PBE+D3(BJ) run on Sn4S5TeSe2 in Pm finished: mean interatomic distance between selenium and its 3 nearest neighbouring atoms = 2.705 Å, mean interatomic distance between tellurium and its 3 nearest neighbouring atoms = 2.926 Å
rev-vdW-DF2 run on Mo3Se2Te6W in Pm finished: mean interatomic distance between selenium and its 3 nearest neighbouring atoms = 2.556 Å
DFT-PBEsol run on LiPSe3TeZn in P1 finished: mean interatomic distance between selenium and its 3 nearest neighbouring atoms = 2.407 Å
PBE+D3(BJ) run on In6SSe3Te2 in Cm finished: mean interatomic distance between selenium and its 3 nearest neighbouring atoms = 2.725 Å, mean interatomic distance between tellurium and its 3 nearest neighbouring atoms = 2.875 Å